DFT results

When the reaction MoO2Cl2 → MoO2Cl* + Cl* at a full inhibitor layer of bis(dimethylamino)dimethylsilane (bound by SiMe2(NMe2)2 + H* → SiC4H12N* + C2H7N; 1.7 per nm²), less one molecule per cell, on amorphous HfO$_2$ film surface with an areal OH density of 6.7/nm² (10 Pa gas pressure, 1.19 nm² cell) is calculated with transition-state theory on HSE06-D3(BJ)//r2SCAN+rVV10 (remark: not checked against measurements; from a constrained structure, not a true saddle; in the adsorbed product the ligand only bridges to the surface; no saddle was found; one patch of a glass that a learned potential made; the product can fall back, so it assumes a further step that takes 1 s; with estimated vibrations), the common logarithm of the net per-site reaction rate in s⁻¹ at 250 °C, competition from other reactions ignored is -0.5, the common logarithm of the net per-site reaction rate in s⁻¹ at 400 °C, competition from other reactions ignored is -2.7 and the common logarithm of the net per-site reaction rate in s⁻¹ at 550 °C, competition from other reactions ignored is -4.7.